DFT results

crystal	case	functional	remark	energy of the N 1s core level below the valence band maximum (VBM) of amorphous InGaZn₄O₇, calibrated to a single measured line [eV]
amorphous HfO₂ film on amorphous InGaZn₄O₇	added N atom (bonded to 2 O at 1.39 to 1.47 Å and 1 Ga at 1.96 Å; 0.5 Å into the amorphous HfO2 from the interface) at an O vacancy with added NH (charge +4; 0.4 Å into the amorphous InGaZn4O7 from the interface) in a stack	PBEsol ΔSCF on HSE06 geometries	atoms' shifts narrowly missed their lab check; one small model of the interface; includes a wider rearrangement of the stack; atoms move off their sites; the passivant doesn't stay bonded at the defect	399.63